{"compound": "L21 MnNi₂In", "method": "PW91", "total magnetic moment per atom [μB per atom]": 1.06, "measured": "saturation moment per atom 1.11 μB (L21, spontaneous magnetisation at 4.2 or 5 K)"}
{"compound": "RuFe₂Ni", "space_group": "P4/mmm", "system": "under uniaxial strain of +3% in the [001] direction, other dimensions fixed", "method": "RPBE", "total magnetic moment per atom [μB per atom]": 1.47}